Computed values

Formula & Symmetry & Theory & Result \\
\hline
Ni₂RhCu & P4/mmm & r²SCAN & interband imaginary permittivity ε″ at 0.5 eV 99; interband imaginary permittivity ε″ at 0.75 eV 79; interband imaginary permittivity ε″ at 1 eV 61; interband imaginary permittivity ε″ at 1.25 eV 45; interband imaginary permittivity ε″ at 1.5 eV 37; interband imaginary permittivity ε″ at 2 eV 22 \\
Y₂HfPt₉ & P4/mmm & r²SCAN & interband imaginary permittivity ε″ at 3 eV 24; interband imaginary permittivity ε″ at 5 eV 11 \\
MoIrPt₂ & Pmm2 & r²SCAN & interband imaginary permittivity ε″ at 0.5 eV 68; interband imaginary permittivity ε″ at 0.75 eV 69; interband imaginary permittivity ε″ at 1 eV 58; interband imaginary permittivity ε″ at 1.25 eV 44; interband imaginary permittivity ε″ at 1.5 eV 46; interband imaginary permittivity ε″ at 2 eV 46 \\
YScAgAl & F4̄3m & r²SCAN & interband imaginary permittivity ε″ at 0.5 eV 72; interband imaginary permittivity ε″ at 0.75 eV 25; interband imaginary permittivity ε″ at 1 eV 17; interband imaginary permittivity ε″ at 1.25 eV 21; interband imaginary permittivity ε″ at 1.5 eV 22; interband imaginary permittivity ε″ at 2 eV 14 \\
ZrRuZn₂ & Pmmn & r²SCAN & interband imaginary permittivity ε″ at 3 eV 21; interband imaginary permittivity ε″ at 5 eV 9.1 \\
TiPd₂Cu₂ & C2/m & r²SCAN & interband imaginary permittivity ε″ at 3 eV 23; interband imaginary permittivity ε″ at 5 eV 6.1 \\
LaMg3Ir2 & C2/m & r²SCAN & interband imaginary permittivity ε″ at 3 eV 14; interband imaginary permittivity ε″ at 5 eV 5.7 \\
YMgPt2Al2 & P-3m1 & r²SCAN & interband imaginary permittivity ε″ at 0.5 eV 78; interband imaginary permittivity ε″ at 0.75 eV 48; interband imaginary permittivity ε″ at 1 eV 28; interband imaginary permittivity ε″ at 1.25 eV 13; interband imaginary permittivity ε″ at 1.5 eV 11; interband imaginary permittivity ε″ at 2 eV 10 \\